formula, space group, functional, calculated Eg (one spin channel) [eV]
CuIr₂O₆, "P321, No. 150", hybrid DFT (HSE06), 1.31
K5O2Cl2, C2/m, hybrid DFT (HSE06), 4.43
NaTl₄Np₃S₈, "R3̄m, No. 166", hybrid DFT (HSE06), 2.25
Tl₂Mn₂SnS₆, "C2/m, No. 12", hybrid DFT (HSE06), 1.37